Calculated properties

tetragonal Ba4 Ir1 (I4₁/amd, no. 141) by DFT (r2SCAN) => magnetisation 0.014 T, spin polarisation at Fermi level -6 %
tetragonal Cu1 In2 Ni1 Rh4 (P4/mmm, no. 123) by DFT (r2SCAN) => magnetisation 0.26 T, spin polarisation at Fermi level -24 %
monoclinic Ag2 O4 Pt1 (C2/m, no. 12) by DFT (r2SCAN) => magnetisation 0.26 T, spin polarisation at Fermi level -82 %
rhombohedral Ca1 Ni14 Y3 (R3m, no. 160) by DFT (r2SCAN) => magnetisation 0.18 T, spin polarisation at Fermi level -43 %